First-principles data

Calculations on cadmium incorporated on the gallium sublattice adjacent to a nitrogen vacancy in gallium mononitride (GaN) (charge +1, spin 1/2, about Cs symmetry, nucleus: Ga with 4 N at 1.93 to 1.99 Å, 6.23 Å from the atom with the most spin, mean of 2 alike) with HSE06 (remark: this charge is never the stable one) yield a ⁶⁹Ga nuclear quadrupole coupling eQV_zz/h of 12.7 MHz, an EFG asymmetry (Vxx − Vyy)/Vzz of 0.47, a spin-up minus spin-down electron count in the atom's Voronoi cell of 0.003 electrons, a s-orbital spin population in the atom's PAW sphere of 0.001 electrons, an atomic p spin population ρp (PAW sphere) of 0.002 electrons and a Nd↑ − Nd↓ in the atom's PAW sphere of 0.001 electrons.